Simulation summary

Within RPBE on r2SCAN+rVV10 geometries, a shorted capacitor of polar (Pca21) HfO2 (001) between N-ended ZrN(111) electrodes (8 cation planes thick, rock-salt ZrN strained to fit the film, abrupt single-domain model, polarization counted from cubic fluorite) (remark: the same calculation in r2SCAN+rVV10 missed its lab check; the electrode is strained by up to 6.9%; an electrode reconstructed; includes any change in the interface's bonding) is found to have an n-type Schottky barrier for P away from the electrode relative to P toward it of -1.46 eV. a shorted capacitor of polar (Pca21) Hf0.5Zr0.5O2 (001) between O-ended RuO2(100) electrodes (8 cation planes thick, ordered alloy, rutile RuO2 strained to fit the film, abrupt single-domain model, polarization counted from cubic fluorite, with 1 O removed for each outermost cation at its top interface, polarized away from the top interface) was studied in HSE06 band edges on the r2SCAN+rVV10 line-up (remark: this method missed its lab check; an electrode reconstructed; sensitive to spin), where its electron injection barrier at the electrode from which the polarization points away equals 2.65 eV, its n-type Schottky barrier with polarisation pointing towards the interface equals 2.24 eV, its hole injection barrier at the electrode from which the polarization points away equals 3.11 eV and its p-type SBH (polarization into the interface) equals 3.52 eV. A neutral Sn atom on Si's site in H-terminated 2×1 surface of 3C-SiC(001) (1.52 nm² cell) was studied in RPBE//r2SCAN+rVV10 (remark: r2SCAN+rVV10 missed its lab check), where its E(top layer) − E(layer 9) equals -1.40 eV, its energy change on moving the atom from the ninth to the third layer, between dimer rows equals -0.17 eV and its segregation energy from layer 9 to layer 3 (beneath a dimer row), negative if favorable equals -0.04 eV. Within r²SCAN, diffusion of Mg along the coincidence interface between Rh(111) and Ti-terminated TiN(111) (matched at 16:13 surface cells, rotated by 13.9°, TiN strained by -0.4% and -0.4%) (remark: this method missed its lab check; an idealized interface) is found to have an energy of substitutional Mg relative to the lowest-energy Mg configuration there of 0.00 eV. Within DD-PBE0 on HSE06 geometries, N replacing O complexed with Sn replacing Hf in monoclinic hafnia (charge 0, spin 1/2, on the O site with 3 Hf at a mean 2.08 Å, about C1 symmetry, nucleus: O with 4 Hf at 2.13 to 2.25 Å, 2.98 Å from the atom with the most spin) (remark: this charge is never the stable one) is found to have a Fermi contact hyperfine coupling a$_{iso}$ of ¹⁷O of -4.55 MHz, a ¹⁷O dipolar hyperfine coupling T (A∥ = a$_{iso}$ + 2T) of -2.29 MHz, a ¹⁷O nuclear quadrupole coupling e²Qq/h of -0.69 MHz and a spin density integrated over the atom's Voronoi cell of 0.013 electrons. Ti(CH$_{3}$)Cl$_{3}$ adsorbed on the CH$_{3}$-precovered Al-terminated Al$_{3}$Ti(110) surface (7.1 CH$_{3}$/nm²) (1.4 nm² cell) was studied in rev-vdW-DF2 (remark: an adsorbed state may be short-lived; the layer has a lower arrangement that the search missed; the search may have missed a lower arrangement of the layer; the layer is metastable), where its work function change upon adsorption, ΔΦ equals 0.06 eV and its maximum harmonic vibrational wavenumber of the adsorbate equals 3020 cm⁻¹. Within GGA-PBEsol, the band of the Si-Cl stretch of Cl bonded to Si (one mode per cell) at the reacting site after the step O-H* + SiMe3Cl → O-SiMe2Cl* + CH4 on a-SiO$_{2}$ with 4.1 surface OH sites per nm² (1.5 nm² cell) (remark: not checked against measurements; one small patch, and a learned potential made the glass; the product may have lower forms; less sure, as it couples to atoms that were held) is found to have a per-cell infrared absorption intensity for light polarized normal to the surface of 1.1 km/mol. Within ωB97X-V, the gas-phase oxidative-addition TS for MoBr$_{4}$ + CH$_{3}$CH$_{2}$I → Mo(C$_{2}$H$_{5}$)Br$_{4}$I (singlet path) (remark: spin-contaminated) is found to have an abs(ν$_{imag}$) of 300 cm⁻¹, a bond length d_Mo–H of the additional bond between the two reacting species of 2.04 Å, a Mayer bond index of the additional Mo–H bond joining the two reactants of 0.21 and a Σq_Hirshfeld (atoms of reactant 1) of -0.07 e.